| Formula | Space group | Theory | Shear modulus [GPa] | Young's modulus [GPa] |
|---|---|---|---|---|
| Be2NiAl2GeO8 | P21/c | r²SCAN+U | 138 | 345 |
| RbBa2Sr2BiCu2O8 | P-1 | r2SCAN meta-GGA | 33 | 82 |
| KTl3Zn2B4O10 | P-1 | r2SCAN meta-GGA | 9 | 24 |
| CsAlMo2O8 | P-3m1 | r²SCAN+rVV10 | 30 | 72 |
| BaLa4As4S | I4/mmm | r²SCAN+rVV10 | 40 | 100 |
| Sr3IrO6 | Ia-3 | r²SCAN+rVV10 | 40 | 105 |
| YAc8Sc7O24 | P-1 | r2SCAN meta-GGA | 82 | 209 |
| Fe5Pd7 | C2/m | r2SCAN meta-GGA | 55 | 150 |
| Rb8Sr8BiV7O32 | P1 | r2SCAN meta-GGA | 31 | 79 |
| CuAmO2 | R-3m | r2SCAN meta-GGA | 29 | 79 |
| Y2Ge3 | Immm | r2SCAN meta-GGA | 51 | 126 |
| V7S13 | P1 | r2SCAN meta-GGA | 34 | 81 |